Simulation summary

When a slab model of the orthorhombic Pca21 Hf0.5Zr0.5O2 (100) surface (free-standing, 6 cation layers) (polar axis c, Hf and Zr in alternate planes, 1×2 cell, bare, doped with 1 Ti for Hf per 51 Å² cell, dopants in the outermost cation layer at the face with the lower vacuum level before doping) is calculated with r2SCAN+rVV10 (remark: this method missed its lab check; the doped film is only metastable with the dopants in the middle), the segregation energy, E(Ti at this site) − E(Ti at film center) is -0.663 eV per Ti.

When a Ga atom (neighbours O at 1.82, 1.86 and 1.96 Å; H at 1.61 Å; nearest metal Ga at 2.86 Å; 1.61 Å from the defect) at interstitial H (charge -1; as H on metal; nearest metals Ga at 1.6 Å, Ga at 2.0 Å, Ga at 2.8 Å, In at 3.2 Å and In at 3.2 Å) in a-In-Ga-O (cation ratio In:Ga = 1:1) is calculated with HSE06 ΔSCF on r2SCAN geometries (remark: not checked against measurements; a learned potential made the glass; usually not the lowest form at this charge; without the cell's charged background, about 0.2 eV higher per unit of positive charge), the gallium 2p core-level binding energy minus its mean value in the film without defects is -0.23 eV.

We ran transition-state theory on ωB97M-V//r2SCAN+rVV10 with a CCSD(T) cluster correction on the reaction Si3H8(g) + H* → Si2H5* + SiH4(g) (exchange with a surface group; the molecule's Si atom gives one of its own H atoms to the leaving group, and takes the surface's) at a surface Si atom that is rebonded to a step on H-terminated Si(001)-(2×1) stepped surface whose SB step edges are rebonded (4.73 nm² cell) (remark: not checked against measurements) and found that its log10 of the reaction rate per free site in s⁻¹ from the gas at 1 Torr and 400 °C is -8.8, its log10 of the reaction rate per free site in s⁻¹ from the gas at 1 Torr and 600 °C is -6.4, its log10 of the reaction rate per free site in s⁻¹ from the gas at 1 Torr and 800 °C is -4.9, its log10 of the reaction rate per free site in s⁻¹ from the gas at 1 Torr and 1000 °C is -3.8, its log10 k_ads→TS (k in s⁻¹) at 400 °C is -1.4 and its log10 k_ads→TS (k in s⁻¹) at 600 °C is 1.8.

When the gas-phase reaction Si(nPr)(NMe2)3 → SiH(NMe2)3 + propene is calculated with transition-state theory on CCSD(T)//PBE0-D3(BJ) (remark: not checked against measurements), the log10 of the first-order rate coefficient at the high-pressure limit, in s⁻¹, at 200 °C is -25.4, the log10 of the first-order rate coefficient at the high-pressure limit, in s⁻¹, at 300 °C is -18.7 and the log10 of the first-order rate coefficient at the high-pressure limit, in s⁻¹, at 400 °C is -14.0.

When wurtzite ZnO with Mg on 50% of the cation sites, with the dopants confined to every second basal plane (stress-free, Zn24Mg24O48 cell, single domain) is calculated with r2SCAN+rVV10 (remark: not checked against measurements), the elastic stiffness coefficient c11 (Voigt notation) is 209 GPa, the elastic stiffness coefficient c12 (Voigt notation) is 120 GPa, the elastic stiffness coefficient c13 (Voigt notation) is 106 GPa, the elastic stiffness coefficient c33 (Voigt notation) is 179 GPa and the elastic stiffness coefficient c44 (Voigt notation) is 46 GPa.

When the dissociation step SiCl3OCH(CH3)2(a) → CH3CH(CH3)O(a) + SiCl3(a) on the Si-terminated C49-TiSi2(021) slab (bulk cell with a < c < b) is calculated with rev-vdW-DF2 (remark: not checked against measurements), the ΔE of reaction with adsorbates at infinite separation is -0.96 eV.

When LuIr3B2 [#191] ((10-10) top surface, current along [0001], single crystal with fully diffuse surfaces) is calculated with RPBE + a Boltzmann size-effect model (remark: not checked against measurements; its bulk resistivity comes from a calculation that missed its lab check; the phonons aren't converged; the lattice has imaginary phonons at 295 K in one or more functionals), the square-wire resistivity at 295 K and 5 nm linewidth is 35.9 micro-ohm cm, the square-wire resistivity at 295 K and 10 nm linewidth is 32.2 micro-ohm cm and the square-wire resistivity at 295 K and 20 nm linewidth is 30.4 micro-ohm cm.

We ran a collision-limit estimate on CCSD(T)//PBE0-D3(BJ) on the gas-phase reaction Si(NSi2H6)(OMe)3 → Si(OMe)3 + NSi2H6 (NSi2H6: disilylamido) (remark: not checked against measurements) and found that its log10(k∞,max/s⁻¹) at 200 °C is -37.1, its log10(k∞,max/s⁻¹) at 300 °C is -27.1 and its log10(k∞,max/s⁻¹) at 400 °C is -20.1.